Computed values

When YZnGa₅ (P4/mmm, #123) is calculated with DFT-HSE06, the average DOS within approximately ±0.2 eV of the Fermi level is 0.262 states/eV per atom.